Simulation summary

- amorphous InGaZnO4 (cooled at 270 K/ps), O atom (bonded to 1 In, 1 Ga and 1 Zn; to 2 In, 1 Ga and 1 Zn without the defect; 2.63 Å from the defect) at an O vacancy (charge +2; the missing O was bonded to 1 In, 1 Ga and 2 Zn; nearest metals In at 2.4 Å, Zn at 2.4 Å, Ga at 2.6 Å, Zn at 3.0 Å and Zn at 3.2 Å): r²SCAN (remark: not checked against measurements; a learned potential made the glass; without the cell's charged background, about 0.2 eV higher per unit of positive charge; with the core hole its sign may differ) initial-state ΔBE(O 1s) vs. the O mean in the defect-free film -0.48 eV, initial-state ΔBE(O 1s) vs. the same atom without the defect 0.19 eV